## Hf2AlSi2(100) surface [Immm], film 9.6 angstroms in thickness
HISS results
N(E) within ~0.2 eV of E_F: 0.334 states/eV per atom

## CoNiSi2 [P21], (100) surface, 13.2 Å film
DFT (LDA) results
N(E) within ~0.2 eV of E_F: 0.335 states/eV per atom

## Ag3Cu [P4/nmm]
mTASK results
N(E) within ~0.2 eV of E_F: 0.253 states/eV per atom

## TaRuRhGe [I-4m2]
DFT (r2SCAN) results
N(E) within ~0.2 eV of E_F: 0.250 states/eV per atom
avg. Fermi velocity v_F: 3.586 10⁵ m/s

## BaFeN3 [C2/m], (010) surface, 4.4 Å film
DFT (r2SCAN) results
N(E) within ~0.2 eV of E_F: 0.289 states/eV per atom
spin polarization P close to the Fermi level: 68.55 %
highest spin magnetic moment among all atomic sites: 1.294 μB

## Mn4GaC2As(11-20) surface [P-6m2], film 5.8 angstroms in thickness
DFT (r2SCAN) results
N(E) within ~0.2 eV of E_F: 0.466 states/eV per atom
spin polarization P close to the Fermi level: 1.02 %
highest spin magnetic moment among all atomic sites: 3.022 μB

## ordered Ta0.8Nb0.2W [P4/mmm]
DFT-PBEsol results
N(E) within ~0.2 eV of E_F: 0.678 states/eV per atom
isotropic shear modulus μ (Hill approximation): 80.89 GPa
Young's modulus E in the Hill approximation: 220.0 GPa
elastic tensor component C11: 385.0 GPa
elastic tensor component C12: 195.8 GPa
elastic tensor component C13: 201.2 GPa

## TaW [Fd-3m], (110) surface, 6.8 Å film
hybrid DFT (HSE06) results
N(E) within ~0.2 eV of E_F: 0.719 states/eV per atom

## SrMgAgAl2 [Imm2]
hybrid DFT (HSE06) results
N(E) within ~0.2 eV of E_F: 0.417 states/eV per atom

## η-AuSn4 [Ccce], (010) surface, 17.6 Å film
vdW-DF-C09 results
remark: doubtful
N(E) within ~0.2 eV of E_F: 0.524 states/eV per atom

## La6CSb2(111) surface [Fm-3m], film 17.3 angstroms in thickness
hybrid DFT (HSE06) results
N(E) within ~0.2 eV of E_F: 0.946 states/eV per atom

## Hf2Nb2Zn(110) surface [I4/mmm], film 9.4 angstroms in thickness
DFT-PBEsol results
N(E) within ~0.2 eV of E_F: 0.973 states/eV per atom

## Pd2AuIn2, (100) thin film, ca. 11 Å thick, in the ordered crystal's own setting, outermost In sites occupied by Sb
DFT-PBEsol results
N(E) within ~0.2 eV of E_F: 0.415 states/eV per atom

## YSc2Al [P4mm]
DFT-PBEsol results
N(E) within ~0.2 eV of E_F: 1.147 states/eV per atom
avg. Fermi velocity v_F: 2.109 10⁵ m/s
isotropic shear modulus μ (Hill approximation): 31.68 GPa
Young's modulus E in the Hill approximation: 80.81 GPa
elastic tensor component C11: 95.71 GPa
elastic tensor component C12: 26.45 GPa

## B19 MoRh [Pmma], (100) surface, 13.1 Å film
hybrid DFT (HSE06) results
N(E) within ~0.2 eV of E_F: 0.613 states/eV per atom

## Zr2PtNi2(100) surface [P4/mbm], film 10.3 angstroms in thickness
DFT (r2SCAN) results
N(E) within ~0.2 eV of E_F: 0.698 states/eV per atom